With r²SCAN+rVV10 on rev-vdW-DF2 geometries, we obtain for an ordered monolayer of the carboxylic acid C13H23F3O2 (R-COOH → RCOO* + H*, R = 12,12,12-trifluorododecyl, H* on a surface anion) on adsorbate-free rutile-type TiO₂(110) (remark: this kind of calculation missed its lab check; sensitive to the slab's thickness; at one density or more, not every molecule is bonded to the surface; at one density or more, protons moved, so the layer isn't quite the equation's product) a grafting density giving the lowest per-molecule energy (of 2.61, 3.49 and 3.92) of 2.61 molecules/nm².
With HSE06 ΔSCF on r²SCAN geometries, we obtain for the Liᵢ-Y_{Hf} associate in m-hafnium oxide (charge 0, atom: Y with 7 O at 2.16 to 2.38 Å, part of the defect) (remark: such values missed their lab check, which had only other elements) an Y 3d binding energy minus that of yttrium substituting for hafnium in charge state -1 of 0.33 eV.
With r²SCAN+rVV10, we obtain for the band of the C-C stretch of CH bonded to two C and Ru (mixed with the bend of CH bonded to two C and Ru; the lower in wavenumber of 2 such; 5 modes per cell) at the reacting site after the step Ru(EtCp)2 → C14H17Ru* + H* (Ru(EtCp)2 dissociates at a C-H bond of an ethyl's CH3) on bare Ir(111) (1.0 nm² cell) (remark: the product may have lower forms) an avg. bond length (stretching bonds) of 1.430 Å, an interatomic force constant along the bond axis, from the Cartesian Hessian of 27.5 eV/Å² and a proportion of the band due to the named motion of 47 %.
With HSE06 hybrid DFT, we obtain for V_O near the interfaces of a Hf₀.₅Zr₀.₅O₂/SiO₂ bilayer on Si(001) (0.1 Å into the amorphous Hf0.5Zr0.5O2 from interface 2, the first interface of SiO2 with Hf0.5Zr0.5O2, at a site bonded to 1 Si + 2 Zr) (remark: one site in one model; this method missed its lab check) an A_iso(91Zr) of the atom with the highest spin population, q = -1 of -56.5 MHz.
Calculations on an In atom (bonded to 5 O; 3.96 Å from the defect) at interstitial H (charge -1; as H on metal; nearest metals In at 1.8 Å, In at 1.9 Å, Zn at 2.7 Å, Zn at 3.4 Å and In at 3.4 Å) in amorphous In-Ga-Zn oxide (In:Ga:Zn = 5:1:3) with r2SCAN meta-GGA (remark: not checked against measurements; a learned potential made the glass; usually not the lowest form at this charge; includes a lasting rearrangement of the glass; without the cell's charged background, about 0.2 eV higher per unit of positive charge; with the core hole its sign may differ) yield an In 1s binding energy shift in the initial-state approximation, relative to the In mean in the pristine film of -0.12 eV and an initial-state In 1s core-level shift (CLS) from the same atom's binding energy in the pristine structure of 0.05 eV.
Calculations on the band of the Si-N stretch of NH2 bonded to Si (mixed with the motion of the slab's own bonds; 9 modes per cell) on β-Si₃N₄(0001) with NH₂ and NH coverages of 6.0 and 6.0 nm⁻² (lateral cell size 1.5 nm²) with r²SCAN+rVV10 (remark: such values missed their lab check in r2SCAN+rVV10) yield an intensity-weighted mean harmonic frequency of 827 cm^-1 and a harmonic band position after H → D exchange of 785 cm^-1.
With HSE06 ΔSCF, we obtain for an O atom (bonded to 3 Zr at 2.08 to 2.19 Å; 2.8 Å from the defect's centre; 4.0 Å into the amorphous ZrO2 from the interface) at an O vacancy (charge +2; 5.5 Å into the amorphous ZrO2 from the interface) in a stack of bilayer of a-ZrO₂ on top of a-Al₂O₃ (remark: atoms' shifts narrowly missed their lab check; one small model of the interface; includes a wider rearrangement of the stack) a ΔE_B(O 1s) relative to the same atom in the defect-free system of 0.08 eV.
With r2SCAN meta-GGA, we obtain for an H atom (neighbours In at 1.79 Å (which has 4 O); nearest O at 2.51 and 2.52 Å) at interstitial H (charge -1; as H on metal; nearest metals In at 1.8 Å, Ga at 2.3 Å, In at 2.9 Å, In at 2.9 Å and In at 3.7 Å) in amorphous In-Ga-Zn oxide (In:Ga:Zn = 10:1:1) (remark: such values missed their lab check, which had only other elements; a learned potential made the glass; usually not the lowest form at this charge) a ²H QCC (C_Q) of 0.054 MHz and an asymmetry η_Q of the quadrupole coupling tensor of 0.11.
Calculations on an ordered monolayer of the sulfonic acid C10H5F17O3S (R-SO3H → RSO3* + ½ H2, R = 1H,1H,2H,2H-perfluorodecyl) on pristine (110) facet of Ta with r²SCAN+rVV10 on rev-vdW-DF2 geometries (remark: this kind of calculation missed its lab check) yield a grafting density giving the lowest per-molecule energy (of 2.61, 3.26 and 3.72) of 3.26 molecules/nm².
With r²SCAN on HSE06 geometries, we obtain for the Fᵢ-Be_{Si} associate in 4H-silicon carbide (P6₃mc, hexagonal) (4H polytype, charge 0, spin 1/2, on the hexagonal site of Si, about Cs symmetry, nucleus: C with 3 Si at 1.84 to 1.85 Å, with the most spin) (remark: in a test radical the isotropic part was over 25% off the all-electron value) an isotropic HFCC for ¹³C of 123 MHz and an anisotropic ¹³C HFC A_aniso (A∥ = A_iso + 2A_aniso) of 62.1 MHz.
With HSE06 hybrid DFT, we obtain for the point defect K_{Ga} in monoclinic gallium oxide (charge +2, spin 2, on the Ga site with 4 O at a mean 1.84 Å, about C1 symmetry, nucleus: Ga with 6 O at 1.87 to 2.10 Å, 5.26 Å from the atom with the most spin) (remark: a lower, rearranged state exists; the ground state is unsure; the isotropic part lacks core polarization) a gallium-69 hyperfine parameter along the principal axis of weakest coupling of -25.2 MHz, a middle principal value of A(⁶⁹Ga) by magnitude of -25.9 MHz and a principal value of A(⁶⁹Ga) with the greatest magnitude of -26.2 MHz.
Calculations on the Oᵢ-Si_{Ge} associate in germanium-I (at the measured lattice, charge 0, Cs symmetry, atom: the defect's Si, with 1 O and 3 Ge as neighbours) with r2SCAN meta-GGA yield an ω_E (stiffest axis, all other atoms clamped) of 587 cm^-1, a single-atom vibrational frequency along the axis of intermediate stiffness with all other atoms frozen of 379 cm^-1 and a ν̃_E (softest axis, all other atoms fixed) of 368 cm^-1.